Calculated properties

compound & space group & method & result \\
\hline
rhombohedral C$_{21}$H$_{30}$AgF$_6$Sb & R3 & r²SCAN+rVV10 shifted to the HSE06 gap & refractive index at long wavelengths 1.67; electronic permittivity 2.78; refractive index at 589 nm 1.69; birefringence at long wavelengths 0.076; birefringence at 589 nm 0.089; Abbe number 40 \\
monoclinic C$_5$H$_5$NO$_3$S & P2$_1$/c & r²SCAN+rVV10 & energy above hull 229 meV/atom; cohesive energy 4.86 eV/atom; density 1.87 g/cm³ \\
triclinic Au$_5$In$_2$Ga & P1 & r2SCAN meta-GGA & resistivity times mean free path along worst axis 14.7 ×10⁻¹⁶ Ω m² \\
monoclinic CaRu$_2$B$_2$ & C2/c & r2SCAN meta-GGA & interband ε2 (3 eV) 13; interband ε2 (5 eV) 8.0 \\